Al3 As1 P1 Sb1 [Imm2] by PET-MAD-S 1.6 (machine-learned potential) -> lowest optical phonon at the zone centre (negative if imaginary) 76.70 cm⁻¹